First-principles data

[r2SCAN meta-GGA] Na2MgSnSi4O12 in P2/c: incompressibility = 108 GPa
[r²SCAN+U] Ni3Si4O12 in P-1: incompressibility = 43 GPa
[HSE06 hybrid DFT] Ta3TeBr7 in P3m1: theoretical band gap Eg = 1.44 eV
[a fit to the RPA's screening (on r²SCAN's bands)] BaHfSe3 in Pnma: screening wave vector = 1.20 Å⁻¹
[HSE06 hybrid DFT] Y4Ga2O9 in P21/c: theoretical min. direct gap = 5.22 eV, ΔE vs. competing phases = 25 meV per atom
[r²SCAN+rVV10] LaYO2(O2) in P21/m: cell volume per atom = 13.9 Å^3/atom
[r2SCAN meta-GGA] CaBi2O5 in Pbca: formation enthalpy = -1.67 eV per atom
[r2SCAN meta-GGA] GeSeS in P21/c: r2SCAN high-frequency relative permittivity = 5.71